Simulation summary

amorphous O0.6667Si0.3333, Fe_Si center, mean over sites / DFT-HSE06 (remark: this method missed its lab check; a learned potential made the glass; HSE06 spreads holes too much in silica) / ε_vert(+1→0) − E_VBM: 1.86 eV / unrelaxed charge transition level, energy below E_CBM, +1 → 0 in the +1 geometry: 5.64 eV / ε_vert(0→-1) − E_VBM: 3.86 eV / unrelaxed charge transition level, energy below E_CBM, 0 → -1 in the 0 geometry: 3.64 eV / ε_vert(-1→0) − E_VBM: 1.25 eV / unrelaxed charge transition level, energy below E_CBM, -1 → 0 in the -1 geometry: 6.24 eV
amorphous O0.7143Nb0.2857, Cu_i center, mean over sites / DFT-HSE06 (remark: this method missed its lab check; a learned potential made the glass; often inside a band) / ε_vert(+2→+3) − E_VBM: -0.24 eV / unrelaxed charge transition level, energy below E_CBM, +2 → +3 in the +2 geometry: 4.54 eV
amorphous HfSiO4, O vacancy, mean over sites / DFT-HSE06 (remark: this method missed its lab check; a learned potential made the glass; only 6 of 12 sites gave a value) / ε_vert(+2→+1) − E_VBM: 5.45 eV / unrelaxed charge transition level, energy below E_CBM, +2 → +1 in the +2 geometry: 0.49 eV
amorphous O0.625Al0.25Hf0.125, Si_Al center, mean over sites / DFT-HSE06 (remark: this method missed its lab check; a learned potential made the glass) / ε_vert(-1→0) − E_VBM: 1.38 eV / unrelaxed charge transition level, energy below E_CBM, -1 → 0 in the -1 geometry: 4.39 eV
amorphous O0.6667Zr0.3333, Ni_i center, mean over sites / DFT-HSE06 (remark: this method missed its lab check; a learned potential made the glass; only 3 of 6 sites gave a value; often inside a band) / ε_vert(+2→+3) − E_VBM: -0.35 eV / unrelaxed charge transition level, energy below E_CBM, +2 → +3 in the +2 geometry: 5.56 eV
amorphous Si0.4N0.4O0.2, Ru_Si center, mean over sites / DFT-HSE06 (remark: this method missed its lab check in oxides; a learned potential made the glass; only 1 of 6 sites gave a value) / ε_vert(+1→+2) − E_VBM: -1.13 eV / unrelaxed charge transition level, energy below E_CBM, +1 → +2 in the +1 geometry: 5.75 eV
amorphous O0.6La0.4, In_La center, mean over sites / DFT-HSE06 (remark: this method missed its lab check; a learned potential made the glass) / ε_vert(-2→-1) − E_VBM: 1.47 eV / unrelaxed charge transition level, energy below E_CBM, -2 → -1 in the -2 geometry: 3.25 eV
amorphous Zr2Al2O7, interstitial O, mean over sites / DFT-HSE06 (remark: this method missed its lab check; a learned potential made the glass) / ε_vert(+1→0) − E_VBM: 3.20 eV / unrelaxed charge transition level, energy below E_CBM, +1 → 0 in the +1 geometry: 2.02 eV / ε_vert(-1→-2) − E_VBM: 3.62 eV / unrelaxed charge transition level, energy below E_CBM, -1 → -2 in the -1 geometry: 1.65 eV / ε_vert(-2→-1) − E_VBM: 0.44 eV / unrelaxed charge transition level, energy below E_CBM, -2 → -1 in the -2 geometry: 4.79 eV